First-principles data

Ga3Al2P3As2 in Imm2, no. 44, (100) face, 7.8-Å-thick slab
functional: PBEsol
mean distance to the nearest neighbour: 2.357 Å
distance between the film's outermost nuclei: 6.498 Å
shortest distance between two atoms: 2.321 Å